Calculated properties

MACE-MPA-0 (machine-learned potential) gives InGaAl2AsPSb2 [P1, No. 1] an average volume per atom of 27.1 Å³/atom. PET-OMat-S+D3(BJ) (machine-learned potential) gives InAl5AsSb5 [P3m1] an average volume per atom of 29.0 Å³/atom.